TASK gives an O vacancy with added N near the interface of SiO2 on Si(001) (model 3) (0.4 Å into the amorphous SiO2 from interface 1) (remark: one site in one model; the defect moves or rebonds away from this site; its rebonding leaves an atom further out short of a bond; the same calculation in HSE06 missed its lab check) a (+1/0) charge transition level above the Si VBM of 0.53 eV.